Computed values

At the DD-PBE0 on HSE06 geometries level, Ga on Al's site next to Mg on Al's site in θ-Al2O3 [C2/m] (charge +1, spin 1, on the Al site with 4 O at a mean 1.77 Å and the Al site with 6 O at a mean 1.93 Å, about C1 symmetry, nucleus: O with 2 Al at 1.83 to 1.97 Å and 1 Mg at 2.12 Å, with the most spin) shows an a_iso(¹⁷O) of -29.1 MHz, an anisotropic ¹⁷O hyperfine coupling constant b (A∥ = a + 2b) of -64.7 MHz, a quadrupolar coupling constant χ of oxygen-17 of -15.0 MHz and a spin density integrated over the atom's Voronoi cell of 0.864 electrons.
At the r2SCAN+rVV10 level, HfO2 (polar orthorhombic, No. 29) doped with Si and Ti on 6.25% and 6.25% of the cation sites respectively (stress-free, one quasi-random Hf28Si2Ti2O64 cell, uniform polarization reversal through the tetragonal structure) (remark: the polar phase is strongly distorted; the tetragonal structure is distorted) shows a mean displacement of the anion sublattice relative to the cation sublattice of 0.366 Å and a mean effective charge of an anion over its switching displacement of -1.90 e.
According to r2SCAN+rVV10 with HSE06 band edges, a Pb substitutional on As in monoclinic As2Se3 [C2/m, monoclinic] (on the 4i site with 3 Se neighbours at a mean 2.47 Å) (remark: this method missed its lab check) has a highest stable defect charge state of 0.00 e and a minimum stable charge state of -1 e.
At the rev-vdW-DF2 level, SiClI3* dissociation to SiClI2* + I* on the CoSi2(110) surface exposing both Co and Si (remark: not checked against measurements) shows a ΔEr (each adsorbed species calculated separately) of -1.50 eV.
At the RPBE ΔSCF on r2SCAN+rVV10 geometries level, a Cl atom (in Cl3Si; bonded to Si; one of 3 alike) of the adsorbed product of the step SiCl4 → SiCl3* + Cl* on clean (111) surface of aluminum (coverage 0.91 per nm²) (remark: its lab check passed, but had no case like this; the product may have lower forms) shows an EB(Cl 2p3/2) (EF = 0, calibrated to one experimental line) of 199.24 eV.
According to RPBE at r2SCAN's lattice, the complex formed by Au at a substitutional site and Li in an interstitial position in Si (charge -2, C3v symmetry) has a d(Li–Au) at the defect (64-atom host supercell, 1 k-point) of 2.428 Å.
At the PBEsol on HSE06 geometries level, an As substitutional on Ga in beta-Ga2O3 [C2/m, monoclinic] (charge +1, spin 1/2, on the Ga site with 4 O at a mean 1.84 Å, about Cs symmetry, nucleus: Ga with 6 O at 1.91 to 2.10 Å, 3.52 Å from the atom with the most spin, mean of 2 alike) (remark: this charge is never the stable one; the isotropic part lacks core polarization) shows an isotropic hf interaction constant a of ⁶⁹Ga of 47.7 MHz and an anisotropic part (A∥ − a_iso)/2 of the ⁶⁹Ga hyperfine interaction of 2.40 MHz.
According to transition-state theory on r2SCAN+rVV10, one H2 molecule in glassy MgAl2O4 (at one cell's bottleneck, in a ring of 3 Al, 1 Mg and 4 O atoms, centred 1.68 Å from the nearest atom of the undisturbed glass, closest contact H to Al 1.89 Å) (remark: not checked against measurements; a learned potential made the glass; uncertain by an order of magnitude or more; a real film may be far more permeable) has a common logarithm of that cell's permeation coefficient in mol/(m s Pa) for a dilute gas at 25 °C of -49.8, a common logarithm of that cell's permeation coefficient in mol/(m s Pa) for a dilute gas at 200 °C of -36.4 and a common logarithm of that cell's permeation coefficient in mol/(m s Pa) for a dilute gas at 400 °C of -29.7.
According to one-shot HSE06 on r2SCAN+rVV10 orbitals and geometries, an m-ZrO2 (001) slab in vacuum (P21/c, 6 cation layers) (2×1 cell, bare, doped with 2 N for O and 1 O vacancy per 54 Å² cell, dopants in the middle layers) (remark: not checked against measurements; the doped film is only metastable) has a nitrogen incorporation energy with uptake of NH3 and release of H2O of 2.959 eV per N.
According to PBEsol on HSE06 geometries, a Ru substitutional on Ti in rutile (TiO2) (charge +3, spin 1/2, about Cs symmetry, nucleus: Ti with 6 O at 1.84 to 2.11 Å, 3.09 Å from the atom with the most spin, mean of 2 alike) (remark: hardly checked against measurements for such a metal) has an isotropic HFCC of titanium-47 of -10.2 MHz and a ⁴⁷Ti anisotropic hyperfine coupling b (A∥ = a + 2b) of -1.99 MHz.
At the r2SCAN+rVV10 on rescaled rev-vdW-DF2 geometries level, substitutional Mo at the Si site 5.0 Å below the Si/Ti-terminated TiSi(210) surface (axes b < c < a) (remark: the same calculation in rev-vdW-DF2 missed its lab check on pure metals) shows a substitution energy of Mo for Si relative to bulk Mo and bulk Si of 3.00 eV.
According to r2SCAN on HSE06 geometries, a Tc substitutional on Si in beta-Si3N4 (charge -2, spin 1/2, about C1 symmetry, nucleus: Si with 4 N at 1.64 to 1.77 Å, 3.03 Å from the atom with the most spin) has a spin density integrated over the atom's Voronoi cell of 0.016 electrons.